[r²SCAN+D4] MoNbSb3Se2S2 in P-1, #2, (001) surface plane: work function = 4.79 eV
[DFT-r2SCAN] TiBaN2 in R3, #146: bulk modulus = 53 GPa
[DFT-PBEsol] Pd5MgTe4 in C2, #5: density = 8.28 g/cm³, energy above competing phases = 73 meV/atom, states at Fermi level = 0.52 per eV per atom
[DFT-r2SCAN] Sn2LiNa3O6 in C2/m, #12: volume = 11.5 Å³ per atom
[an optimally tuned hybrid (PBE-based, with a spin-orbit correction)] MgZnO2 in P4/mmm: calculated excess of the least direct gap over the band gap, by the optimally tuned hybrid = 1.16 eV
[DFT-r2SCAN] Ta3Sc6C6S2Br in P-3m1, #164: volume = 13.8 Å³ per atom
[r²SCAN+rVV10] chalcopyrite SnMgSb2, (112) surface plane: surface energy = 0.60 J/m²
[DFT-r2SCAN] MgS2O7 (magnesium pyrosulfate) in P-1, #2: shear modulus = 21 GPa, Young's modulus = 54 GPa